Simulation summary

| crystal | symmetry | theory | remark | ΔH<sub>mix</sub> relative to Hf<sub>3</sub>SSe<sub>3</sub>Te<sub>2</sub> (Cm) and Zr<sub>3</sub>SSe<sub>3</sub>Te<sub>2</sub> (Cm) [meV per atom] |
|---|---|---|---|---|
| Hf<sub>2</sub>ZrSSe<sub>3</sub>Te<sub>2</sub> | Cm | PET-OMat-S (machine-learned potential) | doubtful: it includes the strain energy of another functional's geometry | -0.234 |